DFT results

| Formula | Functional | Remark | ion-clamped dielectric constant | εs |
|---|---|---|---|---|
| amorphous Si-B-O-N (cation ratio Si:B = 67:33, N/(N+O) = 0.14) | r2SCAN+rVV10 | a learned potential made the glass | 2.34 | 4.16 |
| amorphous Si-Al-O-N (cation ratio Si:Al = 85:15, N/(N+O) = 0.52) | r2SCAN+rVV10 | a learned potential made the glass | 3.32 | 7.20 |